First-principles data

| compound | system | theory | remark | ΔEB(Cu 2p3/2) relative to the substrate line [eV] |
|---|---|---|---|---|
| bare, unpassivated (111) Cu2O | surface Cu atom (bonded to 2 O, and to Si of the adsorbate; 0.3 Å below the adsorbate-free surface's top heavy atom) beside reacted Si2H6 (split into SiH3 (on Cu and O) and SiH3 (on Cu)), adsorbate coverage of 0.81 per nm² | HSE06 ΔSCF on r2SCAN+rVV10 geometries | its lab check passed, but had no case like this; another termination may be more stable; the surface is metastable, as it has a lower form; includes a rearrangement of the slab; other products may be lower; less sure for a transition metal in a compound | 0.37 |